Simulation summary

Task: estimate the optB88-vdW//rev-vdW-DF2 result for the reaction Rh(acac)(CO)2* → Rh(CH3C(O)CHC(CH2)O)(CO)2* + H* on Rh(111) precovered with 23.5 B per nm² (1.57 nm² cell, acac: acetylacetonate) (remark: the same calculation in rev-vdW-DF2 missed its lab check on clean surfaces' barriers; the surface itself rearranges; the layer has a lower arrangement that the search missed; the barrier may be too high, as the path starts above the reactants' lowest state; the search may have missed a lower arrangement of the layer).
Answer: transition-state energy relative to the adsorbed reactant 2.23 eV

Q: What does r2SCAN+rVV10//rev-vdW-DF2 give for *SiClF<sub>2</sub> → *SiClF + *F on CoSi<sub>2</sub>(111) (Si-terminated) (remark: the same calculation in rev-vdW-DF2 missed its lab check)?
A: The transition-state energy relative to the adsorbed reactant is 0.59 eV.

Q: What does rev-vdW-DF2 give for the reaction Ru(C2H5)Cp(CO)2* → Ru(C2H5)(CO)2* + (Cp)* on Ru(10-15) (remark: this method missed its lab check; an earlier saddle may be higher; only an estimate, as no saddle converged)?
A: The transition-state energy relative to the adsorbed reactant is 0.68 eV and the transition-state energy referenced to the vapour-phase reactant is -2.80 eV.

Q: What does r2SCAN+rVV10//rev-vdW-DF2 give for the reaction CHCHCHCCHCO* → CCHCHCCHCO* + H* on Ir(111) (remark: the same calculation in rev-vdW-DF2 missed its lab check)?
A: The transition-state energy relative to the adsorbed reactant is 0.63 eV.

Task: estimate the RPBE//rev-vdW-DF2 result for the reaction Mo((CH3)3CN)2(C2H5)Cl* → Mo((CH3)3CN)2Cl* + C2H5* on Mo(110) (remark: a bond is so stretched that an adsorbate may be little more than its pieces; an earlier saddle may be higher).
Answer: transition-state energy relative to the adsorbed reactant 0.33 eV

Task: estimate the rev-vdW-DF2 result for *CH<sub>3</sub>CH<sub>2</sub>CH<sub>2</sub> → *CH<sub>3</sub>CHCH<sub>2</sub> + *H on Al<sub>3</sub>Ta(110) (Al-terminated) (remark: this method missed its lab check).
Answer: transition-state energy relative to the adsorbed reactant 1.08 eV

Q: What does optB88-vdW//rev-vdW-DF2 give for loss of one H atom from adsorbed SiH<sub>3</sub>F to the surface, forming SiH<sub>2</sub>F* and H*, on Si-terminated MoSi<sub>2</sub>(112) in the tetragonal phase (remark: the same calculation in rev-vdW-DF2 missed its lab check)?
A: The transition-state energy relative to the adsorbed reactant is 0.38 eV and the transition-state energy referenced to the vapour-phase reactant is 0.05 eV.

Task: estimate the optB88-vdW//rev-vdW-DF2 result for the bond scission of adsorbed CH<sub>2</sub>CH that gives CH<sub>2</sub>* and CH* on the Si-terminated (111) surface of NiSi<sub>2</sub> (remark: the same calculation in rev-vdW-DF2 missed its lab check).
Answer: transition-state energy relative to the adsorbed reactant 1.98 eV